W₃VS₄Se₄ in P3m1, neutral Se on the S site (site 3 of 4), 36-atom supercell; PBEsol+DMFT; largest local d moment surviving at long times in the paramagnet 0.532 μB; largest instantaneous d-shell magnetic moment 1.845 μB
Ta₈Al in I4/mmm, neutral Ta monovacancy (next to 1 Al and 13 Ta), 27-atom supercell; DFT-HSE06; density of states within about 0.4 eV of the Fermi energy 0.719 states/eV per atom
TaIrAl(10-10) surface in P-62m, 19.3-Å-thick slab; DFT-HSE06; density of states within about 0.2 eV of the Fermi energy 0.401 states/eV per atom
ordered Sn₀.₁₂₅Ge₀.₇₅Si₀.₁₂₅ in R3m, neutral Si monovacancy, 32-atom supercell; BEEF-vdW; density of states within about 0.4 eV of the Fermi energy 0.151 states/eV per atom
ordered Si₀.₅Ge₀.₅S₂ in I4₁/a; TASK; orientationally averaged effective hole mass (harmonic average) 0.958 m_e
ZrTe in P-6m2, Pb-for-Zr substitution, 1 out of 18; DFT-HSE06; density of states within about 0.4 eV of the Fermi energy 0.221 states/eV per atom
CaInF₆ in Fm-3m; r²SCAN+D3(BJ); average volume per atom 19.9 A^3/atom
Sc₃Ru₂Ir, (10-10)-cut slab, ~8 Å thick ({211} of the parent cubic lattice), outermost Ir replaced by Pt; DFT-PBEsol; E_vac − EF 3.71 eV
Sr₂MgSn(110) surface in Fm-3m, 14.2-Å-thick slab; DFT-PBEsol; E_surf 0.58 J/m2
Sc₃RhAl₃Si₂ in P-62m; DFT-PBEsol; computed band gap 0.00 eV
CaTl₂Br₄(100) surface in C2/m, 18.3-Å-thick slab; DFT-PBEsol; ionization potential (IP) 6.12 eV
Ba₂PtCuZn₆(11-20) surface in R-3m, 9.9-Å-thick slab; DFT (LDA); E_surf 1.36 J/m2
perovskite YGaO₃ in Pnma, Cd-for-Y substitution, 1 out of 8; WC (remark: doubtful: it includes the strain energy of another functional's geometry); ΔE_sub 8.14 eV
TaWMo₂, (010)-cut slab, ~9 Å thick, indexed on the ordered crystal's axes; DFT-HSE06; density of states within about 0.2 eV of the Fermi energy 0.564 states/eV per atom
Ag2MnSnS4 in I-4, Sb substituting for Sn, 1 in 4; r²SCAN+rVV10; ΔE_sub 1.54 eV
ordered Sc₀.₂₅In₀.₂₅Al₀.₅N in R-3m; HISS; computed widest band gap in the vicinity of the Fermi level 3.183 eV; computed gap between the highest occupied and lowest unoccupied levels 3.183 eV
Mg₆Ir₂Ag(11-20) surface in P-3m1, 4.5-Å-thick slab; HISS; computed band gap 0.00 eV
Ni₃PtSi₄ in Pm; optB86b-vdW (remark: doubtful: it includes the strain energy of another functional's geometry); energy relative to the composition-weighted average of NiSi and PtSi in their Pnma forms 3.117 meV atom⁻¹
YFeIrSi₂ in I-4m2; r²SCAN+rVV10; density of states within about 0.4 eV of the Fermi energy 0.474 states/eV per atom
CoAuSn₆ in R-3, Fe-for-Co substitution, 1 out of 4; SevenNet-l3i5 (machine-learned potential); ΔE_sub 0.43 eV
ScPdCu in Cmcm, neutral Pd on the Cu site, 36 atoms per supercell, pure elements as reference; DFT-r2SCAN; E_form -0.78 eV
TiTa₂AlC₂ in P6₃/mmc, Si-for-Al substitution, 1 out of 8; BEEF-vdW; density of states within about 0.4 eV of the Fermi energy 0.288 states/eV per atom
CoPdPt₂Cu₁₀ in Pm; DFT-r2SCAN (remark: doubtful: it includes the strain energy of another functional's geometry); ΔHf -0.01 eV/atom
Hf2RuAl3 in P63/mmc; SevenNet-0 (machine-learned potential); isotropic shear modulus μ (Hill approximation) 40.00 GPa; Young's modulus (Voigt–Reuss–Hill average) 110.5 GPa; elastic constant C11 205.7 GPa; elastic constant C12 127.8 GPa; elastic constant C13 122.8 GPa; elastic constant C33 248.9 GPa